Calculated properties

LaLuO3 (perovskite), (111)-oriented film under +2% biaxial strain, space group P21/c by GGA-PBEsol (remark: not checked against measurements) => strain energy relative to the stress-free cell 30.7 meV per formula unit, mean in-plane stress (positive if tensile) 3.8 GPa